Simulation summary

HSE06 predicts that a silicon–oxygen defect pair (Si(C)–O(i)) in 4H-silicon carbide (energetically preferred configuration in each charge state) (remark: not checked against measurements) has a change in charged-state formation energy at EF = VBM, q = +2, hydrostatic ΔV/V = -1.5% of 369 meV, a change in charged-state formation energy at EF = VBM, q = +2, hydrostatic ΔV/V = +1.5% of -365 meV, a strain-induced shift in formation energy under -2% in-plane biaxial strain on (001), q = +2, EF = E_VBM of 796 meV, a strain-induced shift in formation energy under +2% in-plane biaxial strain on (001), q = +2, EF = E_VBM of -507 meV, an E_form(ε = -1%) − E_form(ε = 0), uniaxial σ ∥ [100], q = +2, EF = EV, lowest-energy orientation of 59 meV and an E_form(ε = +1%) − E_form(ε = 0), uniaxial σ ∥ [100], q = +2, EF = EV, lowest-energy orientation of -176 meV.
HSE06 predicts that a hafnium–zinc defect pair (Hf(Al)–Zn(Al)) in alpha-alumina (R-3c) (energetically preferred configuration in each charge state) (remark: not checked against measurements) has a formation energy relative to the unstrained crystal at -1.5% hydrostatic volume strain, defect charge 0 of 384 meV, a formation energy relative to the unstrained crystal at +1.5% hydrostatic volume strain, defect charge 0 of -372 meV, an E_form(ε_biax = -2%) − E_form(ε_biax = 0), (001) plane, q = 0 of 914 meV, an E_form(ε_biax = +2%) − E_form(ε_biax = 0), (001) plane, q = 0 of -862 meV, a change in defect formation energy at -1% strain under uniaxial stress along [100] for charge state 0, most favorable orientation of 156 meV and a change in defect formation energy at +1% strain under uniaxial stress along [100] for charge state 0, most favorable orientation of -155 meV.